Q: What does PBE give for a neutral V$_{\mathrm{Ta}}$ center in TiTaAlC (No. 164) (32 atoms per supercell)?
A: The density of electronic states g(E) within roughly 0.4 eV on either side of the Fermi level is 0.377 states/eV per atom.

Task: estimate the r²SCAN result for a neutral V$_{\mathrm{O}}$ center (next to 2 Ir and 1 W) in WTiIr$_{2}$O$_{8}$ (No. 71) (24 atoms per supercell).
Answer: density of electronic states g(E) within roughly 0.4 eV on either side of the Fermi level 0.261 states/eV per atom

Q: What does PBEsol give for a neutral V$_{\mathrm{O}}$ center in PbFCl-type SmOCl (24 atoms per supercell) (remark: doubtful)?
A: The density of electronic states g(E) within roughly 0.4 eV on either side of the Fermi level is 2.060 states/eV per atom and the spin polarization near the Fermi level is 100 %.

Q: What does r2SCAN+SOC give for a Pb$_{\mathrm{Zr}}$ center (site 1 of 2) in Zr$_{3}$TiN$_{4}$ (No. 123) (+0.75% biaxial strain in the (001) plane, 1/12 doping)?
A: The density of electronic states g(E) within roughly 0.4 eV on either side of the Fermi level is 0.378 states/eV per atom.